Crystal  Symmetry  Functional  Remark  Result
In2 Sn1 Te1  I-42d, #122  r²SCAN + SOC  The undoped crystal's own electrons and holes change the coefficient by 10 μV/K or more up to 10¹⁹ per cm³ at 300 K, up to 10¹⁹ at 600 K and up to 10²⁰ at 900 K, and the second set's often at heavier doping and lower temperature too. Those values, of which some even have their sign reversed, hang on the gap, and on giving electrons and holes the same relaxation time. r2SCAN usually makes a gap too narrow. HSE06 gives these bands a gap of 0.19 eV  undoped Seebeck coefficient (a, 300 K) -66 μV/K; undoped Seebeck coefficient (a, 600 K) -68 μV/K; undoped Seebeck coefficient (a, 900 K) -76 μV/K; undoped Seebeck coefficient (c, 300 K) -68 μV/K; undoped Seebeck coefficient (c, 600 K) -67 μV/K; undoped Seebeck coefficient (c, 900 K) -72 μV/K
Bi1 O6 Pd1 Sb1  P-31c, #163  r²SCAN + SOC  The undoped crystal's own electrons and holes change the coefficient by 10 μV/K or more up to 10¹⁸ per cm³ at 900 K, and the second set's often at heavier doping and lower temperature too. Those values hang on the gap, and on giving electrons and holes the same relaxation time. r2SCAN usually makes a gap too narrow. HSE06 gives these bands a gap of 2.10 eV  undoped Seebeck coefficient (a, 900 K) -85 μV/K; undoped Seebeck coefficient (c, 900 K) -76 μV/K
LaAgOS  P4/nmm  r²SCAN + SOC  -  undoped Seebeck coefficient (a, 900 K) -364 μV/K; undoped Seebeck coefficient (c, 900 K) -640 μV/K
Ba4 Bi3 O12 Sb1  C2/m, #12  HSE06 + SOC  -  undoped Seebeck coefficient (900 K) -17 μV/K
Ba2 Hf1 Se4  I4/mmm, #139  HSE06 + SOC  -  undoped Seebeck coefficient (a, 600 K) -767 μV/K; undoped Seebeck coefficient (a, 900 K) -530 μV/K; undoped Seebeck coefficient (c, 600 K) 1223 μV/K; undoped Seebeck coefficient (c, 900 K) 907 μV/K
marcasite iron ditelluride  -  r²SCAN + SOC  The undoped crystal's own electrons and holes change the coefficient by 10 μV/K or more up to 10¹⁹ per cm³ at 600 K and up to 10²⁰ at 900 K, and the second set's often at heavier doping and lower temperature too. Those values hang on the gap, and on giving electrons and holes the same relaxation time. r2SCAN usually makes a gap too narrow  undoped Seebeck coefficient (a, 300 K) 392 μV/K; undoped Seebeck coefficient (a, 600 K) 144 μV/K; undoped Seebeck coefficient (a, 900 K) 16 μV/K; undoped Seebeck coefficient (b, 300 K) 193 μV/K; undoped Seebeck coefficient (b, 600 K) 55 μV/K; undoped Seebeck coefficient (b, 900 K) 5 μV/K
ordered Sn0.5Si0.5Se2  P-42c, #112  HSE06 + SOC  -  undoped Seebeck coefficient (900 K) -605 μV/K
ZrBeSi  P63/mmc  HSE06 + SOC  -  undoped Seebeck coefficient (300 K) -14 μV/K; undoped Seebeck coefficient (600 K) -16 μV/K; undoped Seebeck coefficient (900 K) -17 μV/K
ordered CdSe0.25S0.75  R3m, #160  HSE06 + SOC  -  undoped Seebeck coefficient (a, 900 K) -535 μV/K; undoped Seebeck coefficient (c, 900 K) -983 μV/K
USb2O6  C2/m  r²SCAN + SOC  The undoped crystal's own electrons and holes change the coefficient by 10 μV/K or more up to 10¹⁸ per cm³ at 900 K, and the second set's often at heavier doping and lower temperature too. Those values hang on the gap, and on giving electrons and holes the same relaxation time. r2SCAN usually makes a gap too narrow. HSE06 gives these bands a gap of 2.43 eV  undoped Seebeck coefficient (900 K) 699 μV/K
Cu1 K5 Sb2  R-3m, #166  r²SCAN + SOC  The undoped crystal's own electrons and holes change the coefficient by 10 μV/K or more up to 10¹⁸ per cm³ at 900 K, and the second set's often at heavier doping and lower temperature too. Those values hang on the gap, and on giving electrons and holes the same relaxation time. r2SCAN usually makes a gap too narrow. HSE06 gives these bands a gap of 1.34 eV  undoped Seebeck coefficient (a, 900 K) -648 μV/K; undoped Seebeck coefficient (c, 900 K) -739 μV/K
Ag2 Cd1 S1 Se3 Si1  Cm, #8  r²SCAN + SOC  The undoped crystal's own electrons and holes change the coefficient by 10 μV/K or more up to 10¹⁸ per cm³ at 900 K, and the second set's often at heavier doping and lower temperature too. Those values hang on the gap, and on giving electrons and holes the same relaxation time. r2SCAN usually makes a gap too narrow. HSE06 gives these bands a gap of 1.51 eV  undoped Seebeck coefficient (best conducting, 600 K) -390 μV/K; undoped Seebeck coefficient (best conducting, 900 K) -279 μV/K; undoped Seebeck coefficient (second, 600 K) -581 μV/K; undoped Seebeck coefficient (second, 900 K) -408 μV/K; undoped Seebeck coefficient (third, 600 K) -766 μV/K; undoped Seebeck coefficient (third, 900 K) -504 μV/K